r²SCAN predicts that VNbSe4 (Cmmm) has a magnetization M of 0.28 μ_B/atom.